Computed values

GGA-PBEsol gives MnFe2ZnN (space group P4/mmm) a lowest optical phonon at the zone centre (negative if imaginary) of 166.9 cm⁻¹.
r²SCAN predicts that cubic MgHf3P4 (space group Pm-3m, #221) has a lowest optical phonon at the zone centre (negative if imaginary) of 74.42 cm⁻¹.
r²SCAN gives monoclinic Sn7Ge (space group Cm, #8) a lowest optical phonon at the zone centre (negative if imaginary) of 31.31 cm⁻¹.
r2SCAN+D3(BJ) gives monoclinic Cu2Se (space group C2/m, #12) (fixed Cu2Te cell) a lowest optical phonon at the zone centre (negative if imaginary) of 57.00 cm⁻¹.